{"compound": "Y5Ir4Ni", "space_group": "P4/mmm, #123", "system": "(110) surface plane, d_slab = 7.1 Å", "method": "HSE", "density of states within about 0.2 eV of the Fermi level [states/eV per atom]": 0.418}
{"compound": "CaMg3Cu3", "space_group": "P63/m", "system": "(0001) surface, 6.3 Å film", "method": "HSE", "density of states within about 0.2 eV of the Fermi level [states/eV per atom]": 0.443}
{"compound": "CaPt2AlSi", "space_group": "P4/nmm, #129", "system": "(100) surface plane, d_slab = 16.5 Å", "method": "optB88-vdW", "density of states within about 0.2 eV of the Fermi level [states/eV per atom]": 0.515}
{"compound": "SrLa5Ag6", "space_group": "Cmmm", "system": "(100) surface, 8.0 Å film", "method": "HSE", "density of states within about 0.2 eV of the Fermi level [states/eV per atom]": 0.789}
{"compound": "Ni2CuAl", "space_group": "Pmmm, #47", "system": "(110) surface plane, d_slab = 4.1 Å", "method": "HSE12s", "density of states within about 0.2 eV of the Fermi level [states/eV per atom]": 0.325}
{"compound": "YbTl3", "system": "(111) film, about 8 Å thick, with Pt for the outermost Tl", "method": "MVS", "remark": "doubtful", "density of states within about 0.2 eV of the Fermi level [states/eV per atom]": 0.399}
{"compound": "Sc2Si3", "space_group": "Fdd2", "system": "(100) surface, 4.5 Å film", "method": "HSE", "density of states within about 0.2 eV of the Fermi level [states/eV per atom]": 0.447}
{"compound": "Ag2Zn2Sn", "space_group": "P4/mbm, #127", "system": "(100) surface plane, d_slab = 11.7 Å", "method": "HSE", "remark": "doubtful", "density of states within about 0.2 eV of the Fermi level [states/eV per atom]": 0.211}